{"compound": "In1 Ni2 Sb1 Ti1 Zr1", "space_group": "Fdd2, no. 43", "method": "HSEsol", "remark": "doubtful: it includes the strain energy of another functional's geometry", "excess enthalpy over a mechanical mixture of I-42d Ti2Ni2InSb and I-42d Zr2Ni2InSb [meV per atom]": 17.56}
{"compound": "ZrTi3Ni4In2Sb2", "space_group": "C2", "method": "HSEsol", "remark": "doubtful: it includes the strain energy of another functional's geometry", "excess enthalpy over a mechanical mixture of I-42d Ti2Ni2InSb and I-42d Zr2Ni2InSb [meV per atom]": 14.62}